DFT results

According to LDA, a neutral vacant S site (VS) (site 5 of 8) in NbZrHf₂S₈ [Pm, #6] (supercell size: 24 atoms) has a near-Fermi-level density of states (DOS, window half-width ≈ 0.4 eV) of 0.491 states/eV per atom.

At the mBEEF level, the (110) surface of TaPd [P4/mmm] (11.8 Å film) shows a WF of 4.31 eV.

According to PBEsol, La substituting for Ca in Ca2TeF2 [I4/mmm] (1 in 10) has a substitution energy E_sub of 0.97 eV.

According to HSE12s, V₃ZrC₄ (112̄0) [R3̄m, #166] (7.5 Å thick film) has a WF of 3.81 eV.

According to r2SCAN, Mo at the W position (MoW) (next to 2 Se and 4 Te) in a sheet of W₂SeTe₃ (on 1 of 12 sublattice sites) has a substitution energy E_sub of -0.61 eV.

According to PBEsol, Ti4NiCu [P4/mmm] has a volume per atom of 14.5 Å³/atom.

At the PET-OMAD-S (machine-learned potential) level, Mg₂KRbSb₂ [P4mm, #99] shows a G_VRH of 13.34 GPa, an aggregate Young's modulus Y (VRH) of 33.23 GPa, a single-crystal elastic constant C11 of 47.92 GPa, a single-crystal elastic constant C12 of 9.14 GPa, a single-crystal elastic constant C13 of 13.15 GPa and a single-crystal elastic constant C33 of 31.20 GPa.

According to HSE06, vacancy-ordered double perovskite HfCs₂Br₆ (111) (18.7 Å thick film) has an average nearest-neighbor distance of 2.892 Å, a distance between the top and bottom atomic planes of the slab of 15.81 Å and a minimum nearest-neighbour distance of 2.604 Å.

According to HISS, Ag substituting for Y in ThSi2-type YSi2 [I41/amd] (1 in 18) has a near-Fermi-level density of states (DOS, window half-width ≈ 0.4 eV) of 0.344 states/eV per atom.

According to PBEsol, a (010) film of WPt3Ni (about 14 Å thick (on the ordered crystal's own axes)) has a WF of 5.35 eV.

According to PBEsol, CdAl₇In₆Mg₂Sr₄ [P4̄2m, #111] (dopants on mutually distant sites) (remark: doubtful) has a pair binding energy (negative = bound) of 0.066 eV.

According to HSE06, Rh₂SrSiAs (100) [I4mm, #107] (4.1 Å thick film) (remark: doubtful: it includes the strain energy of another functional's geometry) has a surface formation energy of 1.29 J m⁻².

At the r2SCAN level, Si at the Al position (SiAl) (site 4 of 6) in Al₃ScN₄ [P3m1, #156] (on 1 of 18 sublattice sites) shows a net magnetic moment of the simulation cell (spin only) of 1 Bohr magnetons and a max. atomic spin moment m_s of 0.113 Bohr magnetons.

At the SCAN+rVV10 level, a neutral vacant Rb site (VRb) (12-fold site) in Rb₅H₃Cl₂ [C2/m, #12] (supercell size: 30 atoms) shows a computed maximum gap around the Fermi energy of 3.561 eV and a computed highest occupied to lowest unoccupied eigenvalue gap of 0.000 eV.

According to HSE12, Pd₅Ba [P6/mmm, #191] has a near-Fermi-level density of states (DOS, window half-width ≈ 0.4 eV) of 0.528 states/eV per atom.

At the r2SCAN level, a neutral As vacancy (next to 4 As, 4 Nb and 1 Ti) in TiNbSi2As2 [P4mm] (24-atom cell) shows a mean outward displacement of first-shell atoms from the defect site of 0.004 Å and a maximum displacement of a host atom from its unrelaxed position of 0.084 Å.